First-principles data

We ran GGA-PBEsol on tetragonal TiAl intermetallic (space group P4/mmm) (L1_0 structure, uniaxial strain normal to (001), lateral lattice fixed) (remark: past the first instability in r2SCAN) and found that its true stress at 24% elongation is 25.7 GPa, its true stress at 27% elongation is 26.9 GPa, its true stress at 30% elongation is 27.6 GPa, its true stress at 33% elongation is 28.0 GPa, its true stress at 36% elongation is 28.1 GPa and its true stress at 39% elongation is 27.8 GPa.
When cubic CoAl intermetallic (space group Pm$\bar{3}$m) (tensile loading in the [221] direction, uniaxial stress state) is calculated with RPBE, the true stress at 15% elongation is 25.0 GPa.
When cubic gallium antimonide GaSb (space group F$\bar{4}$3m) (relaxed [111] tensile loading at a fixed hydrostatic pressure of 8 GPa, with the pressurized crystal as the stress and strain reference) is calculated with GGA-PBEsol, the true stress at 15% elongation is 14.2 GPa, the true stress at 17.5% elongation is 14.8 GPa, the true stress at 18.8% elongation is 14.7 GPa and the true stress at 20% elongation is 13.9 GPa.
We ran RPBE on an ordered substitutional alloy with Au occupying 1/16 of the Cu sites in Cu (space group Fm$\bar{3}$m) (Cu$_{15}$Au (neutral, Im-3m), loaded in tension along [110] with the transverse and shear stresses relaxed) and found that its true stress at 1% elongation is 1.06 GPa, its true stress at 2.5% elongation is 2.39 GPa, its true stress at 5% elongation is 3.64 GPa, its true stress at 6.2% elongation is 3.92 GPa, its true stress at 7.5% elongation is 4.00 GPa and its true stress at 8.8% elongation is 3.94 GPa.
We ran GGA-PBEsol on an ordered substitutional alloy with Pt occupying 1/16 of the W sites in W (space group Im$\bar{3}$m) (neutral W$_{15}$Pt supercell, space group Pm-3m, uniaxial tension along [100], transverse stresses relaxed) and found that its true stress at 1% elongation is 3.33 GPa, its true stress at 2.5% elongation is 7.83 GPa, its true stress at 5% elongation is 13.9 GPa, its true stress at 7.5% elongation is 18.3 GPa, its true stress at 10% elongation is 20.4 GPa and its true stress at 12.5% elongation is 20.6 GPa.
We ran GGA-PBEsol on an ordered alloy with Pb on 1 of 16 Mo sites in Mo (space group Im-3m) (neutral Mo15Pb cell of symmetry Pm-3m, in tension along [100], other stresses relaxed) and found that its true stress at 15% elongation is 20.3 GPa.
We ran RPBE on hexagonal tungsten carbide WC (space group P$\bar{6}$m2) (structure type WC, [2$\bar{1}$$\bar{1}$0] tensile test at a constant 8 GPa confining pressure, otherwise relaxed, stress and strain zeroed after hydrostatic loading) and found that its true stress at 1% elongation is 6.01 GPa, its true stress at 2.5% elongation is 14.3 GPa, its true stress at 5% elongation is 26.4 GPa, its true stress at 7.5% elongation is 36.8 GPa, its true stress at 10% elongation is 45.5 GPa and its true stress at 12.5% elongation is 52.2 GPa.
We ran RPBE on an ordered substitutional alloy with Se occupying 1/8 of the As sites in gallium arsenide GaAs (space group F$\bar{4}$3m) (Ga$_8$As$_7$Se (F$\bar{4}$3m), uncharged cell, stretched in the [111] direction with all other strains free to relax) and found that its true stress at 12.1% elongation is 7.20 GPa, its true stress at 12.5% elongation is 7.21 GPa, its true stress at 13.1% elongation is 7.05 GPa, its true stress at 13.8% elongation is 6.87 GPa and its true stress at 15% elongation is 6.90 GPa.